First-principles data

HSE06+D3(BJ) run on C₁₀H₁₈Br₂N₄S₂Sn [P-1, No. 2], uniaxially strained by +2.4% along [010], zero transverse strain (remark: doubtful: the cells may differ in a second way, such as a distortion that only some of them made, so their differences needn't come from the stated change) finished: calculated minimum direct band gap = 4.624 eV
DD-r2SCANH run on C₆Cl₂N₂S₄ [P2₁/c, No. 14], P = 4 GPa finished: calculated minimum direct band gap = 1.373 eV
r2SCAN meta-GGA run on SnSi₂O₆ [C222, No. 21], P = 5 GPa finished: calculated minimum direct band gap = 4.071 eV
optB88-vdW run on epsilon-Bi2O3 [Pccn], -1% uniaxial strain along [100] finished: calculated minimum direct band gap = 2.312 eV [experiment: unstrained Bi2O3 (β, tetragonal, P-421c): band gap 2.58 eV]